Calculations on O vacancy with added N near the amorphous SiO$_2$/amorphous InGaZnO$_4$ interface (2.2 Å into the amorphous InGaZnO4 from interface 1) with TASK (remark: one site in one model; a metastable level in HSE06; the glass itself may hold the carrier; includes a wider rearrangement of the stack; the same calculation in HSE06 missed its lab check) yield a (+1/0) charge transition level above the a-InGaZnO$_4$ VBM of 0.41 eV.
Calculations on an O vacancy with added 2 H near the interface of amorphous Al2O3 on amorphous InGaZnO4 (1.5 Å into the amorphous InGaZnO4 from interface 1) with hybrid DFT (HSE06) (remark: one site in one model; a metastable level; the passivant doesn't stay bonded at the defect; this method missed its lab check) yield a (+3/+2) charge transition level above the a-InGaZnO$_4$ VBM of 1.18 eV.